Compound & Space group & Case & Method & Remark & Result \\
\hline
HfZrO4 & Pc & Al on Hf's site next to interstitial H, polar orthorhombic phase, Hf and Zr in alternate (001) planes, charge -1, spin 1/2, about C1 symmetry, nucleus: Hf with 7 O at 2.06 to 2.34 Å, 3.28 Å from the atom with the most spin & PBEsol on HSE06 geometries & hardly checked against measurements for such a metal; this charge is never the stable one; the isotropic part lacks core polarization & ¹⁷⁷Hf isotropic hyperfine parameter a_iso -4.99 MHz; ¹⁷⁷Hf anisotropic hyperfine parameter b (A∥ = a + 2b) 2.26 MHz \\
antipolar orthorhombic (Pbca) HfO2 with Ti on 12.5% of the cation sites & - & clamped to the polar phase's (001) plane at 0% biaxial strain, in its own lowest orientation, one quasi-random Hf28Ti4O64 cell & r²SCAN+rVV10 & - & Bader charge of Ti (average) 2.36 e; Bader charge of Hf (average) 2.73 e; Bader charge of O (average) -1.34 e \\
the gas-phase protolysis SiCl2(OH)2 + H2O → SiCl(OH)3 + HCl & - & - & r²SCAN-D4//ωB97X-D3(BJ) & - & H(products) − H(reactants) at 298 K -19.6 kJ mol⁻¹ \\
a-In-Ga-O (cation ratio In:Ga = 2:1) & - & In atom (bonded to 6 O; 3.43 Å from the defect) at an O vacancy (charge +2; the missing O was bonded to 3 In; nearest metals In at 2.2 Å, In at 2.3 Å, In at 2.5 Å, In at 3.4 Å and In at 3.4 Å) & DFT-r2SCAN & not checked against measurements; a learned potential made the glass; without the cell's charged background, about 0.2 eV higher per unit of positive charge; with the core hole its sign may differ & In 1s XPS binding energy shift (initial-state approximation) referenced to the mean of all In sites in the defect-free film 0.67 eV; change in the atom's initial-state In 1s binding energy on introducing the defect 0.09 eV \\
In at the Cu(111)/C-terminated 3C-SiC(-1-1-1) coincidence interface & - & 0.72 nm² of interface per solute atom, surface cell ratio 13:9, relative rotation 13.9°, residual SiC strain -1.4% / -1.4% & DFT-r2SCAN & not checked against measurements; an idealized interface, with no sites tried inside the SiC & solute free-surface segregation energy, Cu fracture surface vs bulk Cu substitutional site (negative if favourable) -1.23 eV \\
interstitial Si near the interface of SiO2 on Si(001) (model 3) & - & 5.4 Å into the Si from interface 1, bonded to 4 Si at charge +2, bonded to 4 Si at charge -1, Fermi level at the VBM of Si, against Si & DFT-r2SCAN & one site in one model; its depth differs with its charge; not checked against measurements & ΔEf, charge state +2 3.29 eV; ΔEf, charge state +1 3.64 eV \\
alpha-quartz SiO₂ & - & substitutional Hf impurity at the Si site neighboring a substitutional Al impurity at the Si site, charge 0, spin 1/2, about C1 symmetry, nucleus: Al with 4 O at 1.68 to 1.79 Å, part of the defect, 1.79 Å from the atom with the most spin & PBEsol on HSE06 geometries & HSE06, which gave the structure, may spread the hole too far; the isotropic part lacks core polarization & isotropic ²⁷Al HFCC -24.7 MHz; ²⁷Al anisotropic hyperfine constant b (A∥ = a + 2b) 0.55 MHz \\
reaction Ir(cod)(Cp)* → Ir(cyclo[CCHCHCHCH])(cod)* + H* on Ir(211) precovered with 1.6 (Cp) per nm² & - & 1.82 nm² cell, cod: 1,5-cyclooctadiene & optB88-vdW//rev-vdW-DF2 & the same calculation in rev-vdW-DF2 missed its lab check on clean surfaces' barriers; the barrier may be far too high, as the path may not begin at the reactant's lowest pose; the clean surface was searched harder than the layer; the clean surface's value is doubtful; it binds differently on the clean surface & transition-state destabilization relative to the clean surface, both energies referenced to the gas (positive = less stable) 0.55 eV \\